Calculated properties

We ran transition-state theory on optB88-vdW//r2SCAN+rVV10 on (benzene)(1,3-cyclohexadiene)ruthenium adsorbed on a full inhibitor layer of aniline (bound by aniline → C6H6N* + ½ H2; 1.9 per nm²) on clean Ru(0001) surface (1.57 nm² supercell, gas pressure 10 Pa) (remark: not checked against measurements; with estimated vibrations) and found that its log10 of the equilibrium fractional coverage by the intact molecule at 250 °C, ignoring reactions is -4.2.
We ran ωB97X-D3(BJ) on gaseous benzotriazole⁻ (doublet, anion of: benzotriazole) (remark: more diffuse functions might bind the anion more; the ion is at best metastable) and found that its minimum N-N bond length is 1.331 Å and its bond length r_max(N–N) is 1.392 Å.
When a free-standing 1.1 nm thick (100) film of Mo (Im-3m) (7 atomic layers, with 10.1 N atoms/nm² adsorbed in an ordered layer on the top face, 300 K, current along [001]) is calculated with r2SCAN (remark: not checked against measurements; magnetic here, unlike the bulk, perhaps spuriously; another spin state competes), the ballistic conductance per unit width is 11.7 G₀/nm, the Sharvin conductance per unit cross section G_Sh/A is 0.822 ×10¹⁵ S/m², the ballistic G/A as a fraction of the bulk value is 0.668, the σ/σ_bulk in the constant relaxation time approximation with τ = τ_bulk is 0.325 and the majority-spin fraction of the ballistic conductance is 58 %.
We ran RPBE ΔSCF on r2SCAN+rVV10 geometries on an N atom (bonded to H and 2 C, and to Ir of the surface) of intact adsorbed HNMe2 on bare Ir(111) (coverage 0.98 per nm²) (remark: its lab check passed, but had no case like this) and found that its N 1s BE (vs. E_F, one-point calibration to experiment) is 399.97 eV.
We ran transition-state theory on rev-vdW-DF2//r2SCAN+rVV10 on the reaction [C4H10N]* + Hf(NMe2)4 → NMe2* + [C4H10N]Hf(NMe2)3 (Hf(NMe2)4 = tetrakis(dimethylamido)hafnium) at a full inhibitor layer of butylamine (bound by BuNH2 → C4H10N* + ½ H2; 6.1 per nm²) on clean Cu(111) surface (1.48 nm² supercell, gas pressure 10 Pa) (remark: not checked against measurements; a surface atom is drawn up, over an unknown barrier; an inhibitor lifts off the surface, over an unknown barrier; from a constrained structure, not a true saddle; includes a rearrangement of the surface; the final products' energy is unknown; the top may be a constrained point on the way into the layer; with estimated vibrations) and found that its log10(r_net / s⁻¹) per site at 150 °C, competing reactions neglected is -36.9, its log10(r_net / s⁻¹) per site at 250 °C, competing reactions neglected is -30.9 and its log10(r_net / s⁻¹) per site at 350 °C, competing reactions neglected is -26.8.
We ran CCSD(T)//ωB97X-D3(BJ) on gaseous AlMe2(OEt) (name: ethoxodimethylaluminium) (remark: not checked against measurements; the ion is at best metastable) and found that its adiabatic electron affinity is -0.04 eV and its vertical detachment energy (VDE) of the anion is 0.74 eV.
We ran ωB97M-V/SMD//B3LYP-D4 on aqueous Ge–N bond cleavage by HF and H3O⁺ in the Ge(OH)3-NHGe(OH)3 cluster model of an oxidized germanium nitride surface (3 additional explicit water molecules, 1 M preassociated etchant, associative pathway) (remark: this method missed its lab check) and found that its Gibbs free energy of activation ΔG‡ at 25 °C for the greatest climb from the reactants or any previously reached minimum is 33.2 kJ mol⁻¹ and its log10 of the Eyring rate constant per bond (s⁻¹) at 25 °C and 1 M preassociated etchant is 7.0.
When aluminum–scandium co-doped tetragonal ZrO2 (P42/nmc), on 3.12% and 3.12% of cation sites respectively, with 1.56% of O sites vacant as compensation (zero pressure, one Zr30AlScO63 SQS) is calculated with r2SCAN+rVV10 (remark: not checked against measurements), the mean optical dielectric constant is 5.03.
When an O atom (bonded to 1 In, 1 Ga and 2 Zn at 1.84 to 2.28 Å) in amorphous InGaZnO_x (In/Ga/Zn molar ratio 1/1/4) (defect-free quenched configuration #2) is calculated with HSE06 on r2SCAN geometries (remark: such values missed their lab check; a learned potential made the glass), the C_Q (e²qQ/h) of ¹⁷O is 3.08 MHz.
When one F atom replacing one O atom in amorphous In-Ga-Zn oxide (In:Ga:Zn atomic ratio 3:1:1) (first shell of the O site before the defect is introduced: Ga at 1.83 Å, In at 2.07 and 2.20 Å) is calculated with HISS (remark: a learned potential made the glass; not checked against measurements; one site in one model), the reaction energy for filling the oxygen vacancy with ½F2 (charge state 0 → +1, Fermi level at the CBM, negative if favorable) is -3.64 eV and the reaction energy for filling the oxygen vacancy with ½F2 (charge state +2 → +1, Fermi level at the CBM, negative if favorable) is -4.59 eV.
When the aqueous cleavage of the Zn-O bond of Zn(OH)(H2O)2-OZn(OH)(H2O)2 (a cluster model of an oxide of In, Ga, Zn or Sn, such as IGZO or ITO) by two HF (3 further explicit waters, etchant at 1 mol/L, its parts already together, a path on which the metal first binds the new group) is calculated with PBE0-D3(BJ)/SMD//B3LYP-D4 (remark: this method missed its lab check; includes the metal's uptake of water; the metal may hold too few waters; forms with a further bridge, which can be much lower, were left out), the G(product complex) − G(separated reactants) at 25 °C is -62.1 kJ mol⁻¹.
When the band of the C-F stretch of CF bonded to C and two F (mixed with the skeletal bend at C bonded to C and three F; one mode per cell) at the reacting site after the step OH* + CF3COOH → O2CCF3* + H2O on hydroxylated monoclinic HfO2(-111) slab carrying 2.3 bridging and 2.3 terminal OH groups per square nanometer (1.3 nm² per periodic cell) is calculated with r2SCAN+rVV10 (remark: not checked against measurements; the product may have lower forms), the per-cell infrared absorption intensity for light polarized normal to the surface is 120 km/mol.